perovskite BaZrO3:Sn (2 Sn_Zr per 8 f.u.), one special quasirandom structure, stress-free
functional: DFT-LDA
remark: not checked against measurements
energy of formation from the perovskites, 0.75 BaZrO3 + 0.25 BaSnO3: -49.3 meV per formula unit